NaSm3GeS7 (P63): theory against experiment

Density: expt.: 5.162 g/cm³ (hexagonal, single crystal, 100 K, calculated from X-ray cell) | calculated: r2SCAN 4.94 g/cm³